First-principles data

With r²SCAN+rVV10, we obtain for a Cl atom (in BCl3HHfO2; bonded to Hf; one of 3 alike) of the adsorbed product of the step B-O-H* + HfCl4 → B-O-HfCl3* + HCl (earlier: BCl3 binds at O-H and loses Cl as HCl, then H2O replaces the grafted group's Cl with OH, releasing HCl (twice)) on α-cristobalite SiO2(101) with 4.9 single silanols per nm² (coverage 0.61 per nm²) (remark: the product may have lower forms) a bond distance R(Cl–Hf) of 2.32 angstrom and a height h above the top non-H atom of the adsorbate-free slab of 4.3 angstrom.

With ωB97M-V/SMD//B3LYP-D4, we obtain for the second transition state in the aqueous cleavage of the Si-H bond of Si(OSiH3)3-H (a cluster model of silicon's native oxide) by H3PO4 (3 further explicit waters, etchant at 1 mol/L, associative path; at this point: Si-H breaks and H transfer) a Wiberg bond index of the Si–H bond to the leaving group of 0.37, an IAO net charge q(Si) of the central atom of 1.77 e and an IAO partial charge of the leaving hydrogen atom of -0.26 e.

Calculations on an O atom (bonded to 3 In; 2.79 Å from the defect) at an O vacancy holding two H (charge +2; as one H on metal and a hydroxyl; the missing O was bonded to 2 In, 1 Ga and 1 Zn; nearest metals Ga at 1.7 Å, Zn at 2.2 Å, In at 2.3 Å, In at 2.3 Å and In at 3.7 Å) in amorphous InGaZnO4 (cooled at 270 K/ps) with r2SCAN (remark: not checked against measurements; a learned potential made the glass; without the cell's charged background, about 0.2 eV higher per unit of positive charge; with the core hole its sign may differ) yield an initial-state O 1s core-level binding energy shift relative to the O average in the defect-free film of -0.10 eV and an initial-state contribution to the O 1s binding energy shift, referenced to the same atom with no defect present of 0.30 eV.

With scalar-relativistic r²SCAN, we obtain for an isolated neutral In–Au atom pair (lowest unrestricted SCF solution located) a net number of unpaired electrons at 1 Å of 2, a net number of unpaired electrons at 1.1 Å of 2, a net number of unpaired electrons at 1.2 Å of 2, a net number of unpaired electrons at 1.3 Å of 2, a net number of unpaired electrons at 1.4 Å of 2 and a net number of unpaired electrons at 1.5 Å of 0.00.

Calculations on an In atom (neighbours O at 2.02, 2.08, 2.13, 2.14 and 2.28 Å; nearest metal Zn at 3.03 Å; 2.6 Å from the defect) at an O vacancy (charge +2; the missing O was bonded to 4 In; nearest metals In at 2.3 Å, In at 2.5 Å, In at 2.6 Å, In at 2.7 Å and Zn at 3.2 Å) in amorphous In-Zn oxide (In:Zn = 5:1) with r2SCAN (remark: not checked against measurements; a learned potential made the glass; without the cell's charged background, about 0.2 eV higher per unit of positive charge; with the core hole its sign may differ) yield an initial-state In 1s core-level binding energy shift relative to the In average in the defect-free film of -0.11 eV and an initial-state contribution to the In 1s binding energy shift, referenced to the same atom with no defect present of -0.33 eV.

With r²SCAN-D4//ωB97X-D3(BJ), we obtain for the gas-phase dissociative electron attachment e⁻ + Si(OH)(OEt) → Si(OEt) + OH⁻ (remark: not checked against measurements) a thermochemical threshold E_th(0 K) of 3.55 eV.

Calculations on the gas-phase dissociative electron attachment e⁻ + SnF4(NH3) → SnF3(NH3) + F⁻ with r²SCAN-D4//ωB97X-D3(BJ) (remark: not checked against measurements) yield a thermochemical threshold E_th(0 K) of 1.45 eV.

With PBEsol, we obtain for a two-dimensional CuInP2S6 monolayer of the CuInP2S6 type (relaxed from a polar start, dipole pointing up) (remark: the same calculation in r2SCAN+rVV10 missed its lab check; another form is lower than the polar one) a height of the mobile cation above the layer's middle of 1.371 Å.

Calculations on the gas-phase dissociative ionization e⁻ + IrHF2 → IrHF⁺ + F + 2 e⁻ with r²SCAN-D4//ωB97X-D3(BJ) (remark: not checked against measurements) yield a thermochemical threshold E_th(0 K) of 14.36 eV.

Calculations on 3C-SiC (F-43m) with Sb on 6.25% of the Si sites (3.0×10²¹ cm⁻³) (periodic array of neutral dopants, at the undoped r2SCAN lattice, no spin-orbit coupling) with TASK on r²SCAN geometries (remark: not checked against measurements) yield a carrier group velocity at the Fermi surface divided by that of the pristine host band, corrected for the array's zone folding of 0.99, a retained spectral weight (unfolded band, Fermi surface) of 99 %, a projection of the band onto Sb atoms at the Fermi surface of 14 % and a Fermi-surface band character from the original atom on the dopant site, before substitution of 4.7 %.

Calculations on the transition state of the gas-phase oxidative addition NbCp(CO)3 + SiH4 → NbH(SiH3)Cp(CO)3 (singlet channel, step 2 out of 2) with ωB97X-D3(BJ) yield an abs(ν_imag) of 209 cm-1 and a net charge of the first reactant fragment from Hirshfeld population analysis of 0.14 e.

With LAK with a full core hole on r²SCAN geometries, we obtain for an O atom (of a hydroxyl; neighbours In at 2.21 Å (which has 6 O), In at 2.25 Å (5 O); H at 0.977 Å; 0.98 Å from the defect) at interstitial H (charge +1; as a hydroxyl; nearest metals Ga at 2.4 Å, In at 2.6 Å, In at 2.7 Å, In at 2.9 Å and In at 3.0 Å) in amorphous In-Ga-Zn oxide (In:Ga:Zn = 1:2:1) (remark: such values missed their lab check; a learned potential made the glass) an O K-edge absorption onset shift relative to the same atom without the defect of 1.40 eV and a centre-of-gravity shift of the O K-edge absorption spectrum with respect to the same atom in the defect-free cell of 1.01 eV.

Calculations on the reaction NiO(EtCp)* → NiO* + (EtCp)* on Ni(111) with harmonic transition-state theory on r²SCAN+rVV10//rev-vdW-DF2 (remark: the same calculation in rev-vdW-DF2 missed its lab check on barriers; the saddle has no imaginary mode on a rigid slab; close to its periodic image, so may depend on the cell's size; DFT didn't follow the whole path) yield a log10 of the forward rate constant in s⁻¹ at 200 °C of 5.0, a log10 of the forward rate constant in s⁻¹ at 300 °C of 6.2, a log10 of the forward rate constant in s⁻¹ at 400 °C of 7.1 and a log10 of the reverse rate constant in s⁻¹ at 300 °C, per site at unit coverages of 9.6.

Calculations on [TiCl(OH)3(H2O)2] (solvent: water) (octahedral structure, 2S + 1 = 1) with ωB97M-V/SMD//B3LYP-D4 with 12 explicit outer waters yield a total intrinsic atomic orbital (IAO) charge on the outer waters of 0.25 e.

With optB86b-vdW on r²SCAN geometries, we obtain for zinc diffusion via vacancies in titanium aluminum nitride TiAlN2 in I4_1/amd (atomically ordered alloy, impurity substituting for nitrogen and paired with a vacant nitrogen site) (remark: not checked against measurements; activation energies built on it missed their lab check) a migration barrier in all three dimensions of 3.32 eV and an E_saddle,max (solute hops) − E_min (solute–vacancy pair) of 0.81 eV.

Calculations on Al6Re intermetallic in Cmcm (r2SCAN-optimized geometry with lattice parameters b < a < c) with LAK + Boltzmann transport with a constant relaxation time (remark: the same calculation in r2SCAN missed its lab check on Hall coefficients for a constant mean free path; the mean Hall coefficient's sign depends on the scattering that is assumed; so anisotropic that a polycrystal's value can lie far from the mean) yield an ordinary Hall coefficient R_0 at 295 K in a weak field parallel to a (negative for electron-like carriers) of 0.178 ×10⁻¹⁰ m³/C, an initial slope dρ_H/dB of the ordinary Hall resistivity for B ∥ b at 295 K (negative if electron-like) of 0.897 ×10⁻¹⁰ m³/C, a R_H (ordinary, B → 0, B ∥ c, T = 295 K, negative if electron-like) of -0.557 ×10⁻¹⁰ m³/C and a directionally averaged low-field Hall coefficient R_0 at T = 295 K of 0.173 ×10⁻¹⁰ m³/C.